First-principles data

At the HSE06 level, VTiBr$_{6}$ [P$\bar{3}$1m, No. 162] shows a calculated band gap of 1.4 eV.
According to r²SCAN+rVV10, Ba2AlBi2 [Ibam] has an electrons per atom (filled shells, Ba 5p) of 6.0, a band centre from the Fermi level (filled shells, Ba 5p) of -14.61 eV, an electrons per atom (filled shells, Al 3p) of 2.0, an electrons per atom (filled shells, Bi 6s) of 1.7, a band centre from the Fermi level (filled shells, Bi 6s) of -11.21 eV and an electrons per atom (filled shells, Bi 6p) of 4.3.
According to r2SCAN, CaSrSbF$_{2}$ [I4mm, No. 107] has a unscreened plasma energy of free electrons of 4.50 eV, a least unscreened plasma energy over polarisations of 0.07 eV, a lowest plasmon of 2.60 eV, a width of clear window above plasmon of 1.00 eV, a plasmonic quality −ε1/ε2 at 633 nm of 2.6 and a sunlight absorbed by an opaque piece of 43 %.
According to r2SCAN, La$_{2}$Mo$_{2}$O$_{9}$ (LAMOX) [P1, No. 1] has an electron mass (along [10−1]) of 16 m_e, an electron mass (at 21° from the normal to the ac plane) of 24 m_e and an electron mass (at 14° from [1−11]) of 49 m_e.
According to r²SCAN+rVV10 shifted to the HSE06 gap, C$_{4}$H$_{3}$CuI$_{2}$N$_{2}$ [P2$_{1}$/c, No. 14] has a refractive index at 589 nm (at 16° from a) of 2.04, a refractive index at 589 nm (along b) of 2.67 and a refractive index at 589 nm (at 20° from c) of 3.55.
At the r2SCAN level, HfNi9Ge2 [P4/mmm] shows a mean Bader basin volume (Hf) of 11.7 Å³, a mean Bader basin volume (Ni) of 11.3 Å³ and a mean Bader basin volume (Ge) of 12.5 Å³.
At the r2SCAN level, HfCoSi2 [Immm] shows a nearest neighbours (Co–Si) of 2.30 Å, a nearest neighbours (Si–Si) of 2.31 Å and a nearest neighbours (Hf–Si) of 2.63 Å.
According to r²SCAN+rVV10, SiBiP [Cc, No. 9] has a plasma frequency of 5.13 eV, a rms Fermi velocity of 13.9 ×10⁵ m/s, a resistivity times mean free path of 26.0 ×10⁻¹⁶ Ω m², a lowest plasma frequency of 0.37 eV, a highest plasma frequency of 6.55 eV and a resistivity times mean free path along best axis of 16.3 ×10⁻¹⁶ Ω m².
According to r2SCAN, ordered CuGa$_{0.5}$Al$_{0.5}$SeS [C2, No. 5] has an elastic constant (C44) of 47.2 GPa, an elastic constant (C55) of 21.6 GPa, an elastic constant (C66) of 48.0 GPa, an elastic constant (C15) of 0.6 GPa, an elastic constant (C25) of -0.3 GPa and an elastic constant (C35) of -0.1 GPa.
At the r2SCAN level, AuCa$_{3}$Ge$_{3}$ [C2/m, No. 12] shows an interband ε2 (0.5 eV) of 12, an interband ε2 (0.75 eV) of 9.4, an interband ε2 (1 eV) of 13, an interband ε2 (1.25 eV) of 12, an interband ε2 (1.5 eV) of 11 and an interband ε2 (2 eV) of 14.
According to r2SCAN, YbPb [P4/mmm] (remark: metallic, and in good metals electrons carry most of the heat) has a bulk over shear modulus of 2.02, a longitudinal sound speed of 2.61 km/s, a transverse sound speed of 1.43 km/s, a mean sound speed of 1.59 km/s, a Debye temperature of 155 K and a minimum lattice thermal conductivity of 0.33 W/(m K).
At the r2SCAN level, Ir$_{8}$Rh$_{2}$Ni [C2/m, No. 12] shows a states at the Fermi level of 0.99 per eV per atom.
According to r2SCAN, Sr2MgAg [P4/mmm] has a volume of 33 Å³ per atom.
According to r²SCAN+U, Ca3Mn2SbO9 [P-1] has a nearest neighbours (Mn–O) of 1.91 Å, a nearest neighbours (Sb–O) of 1.93 Å and a nearest neighbours (Ca–O) of 2.29 Å.
According to r²SCAN+rVV10 shifted to the HSE06 gap, Rb$_{2}$Te$_{2}$ [Pbam, No. 55] has a refractive index at 589 nm (along a) of 3.09, a refractive index at 589 nm (along b) of 3.68 and a refractive index at 589 nm (along c) of 2.10.
At the r2SCAN level, Zn$_{12}$Au$_{6}$Mn [R$\bar{3}$, No. 148] shows a magnetisation of 0.15 T and a spin polarisation at Fermi level of 2 %.
According to r2SCAN, Au$_{2}$YCa [P4/mmm, No. 123] has a reflectance (450 nm) of 31 %, a reflectance (550 nm) of 43 %, a reflectance (633 nm) of 65 % and a reflectance (650 nm) of 67 %.
According to r²SCAN+rVV10, Cs3NaCu2Cl6 [P-3m1] has an electron density of states mass of 0.60 m_e, an effective density of conduction states at 300 K of 1.2e+19 per cm³, a distance to the next conduction band of 1.60 eV, a hole mass of 9.1 m_e, a hole density of states mass of 22 m_e and an effective density of valence states at 300 K of 2.6e+21 per cm³.
At the r2SCAN level, TiFe4Pd [F-43m] shows a site moments (Ti) of -1.09 μB, a site moments (Fe) of 2.69 μB and a site moments (Pd) of 0.31 μB.
According to r²SCAN+rVV10, the thallium zinc scandium chloride TlZnScCl6 [P-31c] has an electrons per atom (filled shells, Cl 3p) of 5.5 and a band centre from the valence band top (filled shells, Cl 3p) of -2.08 eV.
According to r2SCAN, LaMn2B2 [I4/mmm] has a log moment slope with log volume of 0.73 and a hydrostatic bulk modulus of 114 GPa.
According to r²SCAN+rVV10, La$_{4}$GeBi$_{2}$Se [P2/m, No. 10] has an electrons per atom (filled shells, La 5d) of 2.0, an electrons per atom (filled shells, La 4f) of 0.1, a band centre from the Fermi level (filled shells, La 4f) of -1.30 eV, an electrons per atom (filled shells, Ge 4s) of 1.4, a band centre from the Fermi level (filled shells, Ge 4s) of -7.29 eV and an electrons per atom (filled shells, Ge 4p) of 3.1.
According to r²SCAN+rVV10, BaIn4Te7 [Pmn21] has a mean Bader charge (Ba) of 1.51 e, a mean Bader charge (In) of 0.80 e and a mean Bader charge (Te) of -0.67 e.
According to r²SCAN+SOC, CaMnSe$_{2}$O$_{8}$ [I$\bar{4}$m2, No. 119] has a magnetic anisotropy constant of 0.016 MJ/m³ and a magnetic anisotropy energy of 0.015 meV per magnetic atom.
According to r²SCAN+rVV10, C$_{15}$H$_{13}$N$_{3}$O$_{5}$ [P$\bar{1}$, No. 2] has an electrons per atom (filled shells, N 2p) of 2.9 and a band centre from the valence band top (filled shells, N 2p) of -6.19 eV.
According to r2SCAN, Sc$_{4}$GeP$_{2}$ [Cmcm, No. 63] has a states at the Fermi level per eV per atom of its element (Sc 3d) of 0.61, a states at the Fermi level per eV per atom of its element (Ge 4s) of 0.003, a states at the Fermi level per eV per atom of its element (Ge 4p) of 0.14 and a states at the Fermi level per eV per atom of its element (P 3p) of 0.047.
At the r2SCAN level, Na$_{3}$SbO$_{4}$ (sodium orthoantimonate) [P2/c, No. 13] shows a bulk modulus of 78 GPa.
According to r²SCAN+rVV10, GeI3Br4 [Amm2] has a mean Bader basin volume (Ge) of 13.1 Å³, a mean Bader basin volume (I) of 43.4 Å³ and a mean Bader basin volume (Br) of 41.8 Å³.
According to r2SCAN, Ga$_{2}$Ca$_{3}$Si$_{3}$ [Cmcm, No. 63] has an absorption of a small sphere in water (400 to 700 nm) of 13 μm²/μm³ and an absorption of a small sphere in water (700 to 1350 nm) of 8.4 μm²/μm³.
According to r2SCAN, FeZr$_{4}$N$_{2}$ [Cmcm, No. 63] has a calculated band gap of 0.0 eV.
At the r²SCAN+rVV10 level, NaLiPbCl4 [Imma] shows a hole mass (along c) of 0.75 m_e, a hole mass (along a) of 2.5 m_e and a hole mass (along b) of 2.8 m_e.
At the r²SCAN+SOC level, SrGe(PO4)2 [C2/m] shows a valence spin splitting of 0.00 meV, a valence spin splitting coefficient α of 0.00 eV Å, a conduction spin splitting of 0.00 meV and a conduction spin splitting coefficient α of 0.00 eV Å.